Simulation summary

We ran HSE06 on SrAu$_2$Al$_2$ in P4/nmm, #129 (r2SCAN structure) and found that its Sharvin conductance per unit area through the (001) plane is 0.310 ×10¹⁵ S/m², its Sharvin conductance per unit area through the (100) plane is 0.635 ×10¹⁵ S/m², its Sharvin conductance per unit area through the (110) plane is 0.604 ×10¹⁵ S/m², its Sharvin conductance per unit area through the (101) plane is 0.612 ×10¹⁵ S/m² and its Sharvin conductance per unit area through the (111) plane is 0.593 ×10¹⁵ S/m².
When carrollite (copper cobalt sulfide) (r2SCAN structure) is calculated with HSE06, the Sharvin conductance per unit area through the (001) plane is 0.364 ×10¹⁵ S/m², the Sharvin conductance per unit area through the (110) plane is 0.363 ×10¹⁵ S/m² and the Sharvin conductance per unit area through the (111) plane is 0.360 ×10¹⁵ S/m².
We ran LAK on nickel monoboride (NiB) in Cmcm, #63 (remark: not checked against measurements) and found that its Sharvin conductance per unit area through the (111) plane is 0.671 ×10¹⁵ S/m² and its orientation-averaged ballistic conductance per unit area is 0.686 ×10¹⁵ S/m².
When LaIrIn2 in Cmcm (r2SCAN structure, axes a < c < b) is calculated with GGA-PBEsol, the Sharvin conductance per unit area through the (111) plane is 0.407 ×10¹⁵ S/m².
When hexagonal Mg$_2$Ni in P6$_2$22, #180 (r2SCAN structure) is calculated with GGA-PBEsol, the Sharvin conductance per unit area through the (0001) plane is 0.582 ×10¹⁵ S/m², the Sharvin conductance per unit area through the (10$\bar{1}$0) plane is 0.468 ×10¹⁵ S/m², the Sharvin conductance per unit area through the (11$\bar{2}$0) plane is 0.473 ×10¹⁵ S/m² and the Sharvin conductance per unit area through the (10$\bar{1}$1) plane is 0.482 ×10¹⁵ S/m².
When Mg$_4$Rh$_7$P$_6$ in Im$\bar{3}$m, #229 (r2SCAN structure) is calculated with LAK, the Sharvin conductance per unit area through the (001) plane is 0.224 ×10¹⁵ S/m², the Sharvin conductance per unit area through the (110) plane is 0.241 ×10¹⁵ S/m² and the Sharvin conductance per unit area through the (111) plane is 0.253 ×10¹⁵ S/m².
When CaNi$_2$As$_2$ in I4/mmm, #139 (r2SCAN structure) is calculated with HSE06, the Sharvin conductance per unit area through the (001) plane is 0.688 ×10¹⁵ S/m², the Sharvin conductance per unit area through the (100) plane is 0.555 ×10¹⁵ S/m², the Sharvin conductance per unit area through the (110) plane is 0.545 ×10¹⁵ S/m², the Sharvin conductance per unit area through the (101) plane is 0.587 ×10¹⁵ S/m² and the Sharvin conductance per unit area through the (111) plane is 0.564 ×10¹⁵ S/m².
When LaPt in Cmcm, #63 (r2SCAN structure, axes a < c < b) is calculated with r²SCAN, the Sharvin conductance per unit area through the (001) plane is 0.796 ×10¹⁵ S/m², the Sharvin conductance per unit area through the (100) plane is 0.625 ×10¹⁵ S/m², the Sharvin conductance per unit area through the (010) plane is 0.549 ×10¹⁵ S/m², the Sharvin conductance per unit area through the (110) plane is 0.635 ×10¹⁵ S/m², the Sharvin conductance per unit area through the (101) plane is 0.741 ×10¹⁵ S/m² and the Sharvin conductance per unit area through the (011) plane is 0.762 ×10¹⁵ S/m².
We ran LAK on TiP-type HfAs (r2SCAN structure) and found that its Sharvin conductance per unit area through the (0001) plane is 0.210 ×10¹⁵ S/m², its Sharvin conductance per unit area through the (10$\bar{1}$0) plane is 0.296 ×10¹⁵ S/m², its Sharvin conductance per unit area through the (11$\bar{2}$0) plane is 0.302 ×10¹⁵ S/m² and its Sharvin conductance per unit area through the (10$\bar{1}$1) plane is 0.291 ×10¹⁵ S/m².
We ran r²SCAN on PdBe5 in F-43m (r2SCAN structure) and found that its Sharvin conductance per unit area through the (001) plane is 0.314 ×10¹⁵ S/m², its Sharvin conductance per unit area through the (110) plane is 0.304 ×10¹⁵ S/m² and its Sharvin conductance per unit area through the (111) plane is 0.303 ×10¹⁵ S/m².
When NiAs-type IrSn in P63/mmc is calculated with RPBE (remark: not checked against measurements), the Sharvin conductance per unit area through the (0001) plane is 0.603 ×10¹⁵ S/m², the Sharvin conductance per unit area through the (10$\bar{1}$0) plane is 0.711 ×10¹⁵ S/m², the Sharvin conductance per unit area through the (11$\bar{2}$0) plane is 0.699 ×10¹⁵ S/m², the Sharvin conductance per unit area through the (10$\bar{1}$1) plane is 0.669 ×10¹⁵ S/m² and the orientation-averaged ballistic conductance per unit area is 0.658 ×10¹⁵ S/m².
We ran r²SCAN + SOC on Cu2HfIn in Fm-3m (remark: not checked against measurements) and found that its Sharvin conductance per unit area through the (001) plane is 0.557 ×10¹⁵ S/m², its Sharvin conductance per unit area through the (110) plane is 0.590 ×10¹⁵ S/m², its Sharvin conductance per unit area through the (111) plane is 0.630 ×10¹⁵ S/m² and its orientation-averaged ballistic conductance per unit area is 0.596 ×10¹⁵ S/m².